DFT results

Formula & Symmetry & observed & Theory & Formation energy [eV atom⁻¹] \\
\hline
GaNi3Y2 & P63/mmc, hexagonal & - & DFT (r2SCAN) & -0.5 \\
Ti6O11 & C2/m, monoclinic & Ti6O11 (P-1): formation enthalpy = -5248.1 kJ/mol, or -3.1996 eV/atom (298 K) & DFT (r2SCAN) & -3.2 \\
Cs2Pd9Pt6Te30 & P-31m & - & DFT (r2SCAN) & -0.4 \\
NiYbH3 & Pm-3m, cubic & - & DFT (r2SCAN) & -0.5 \\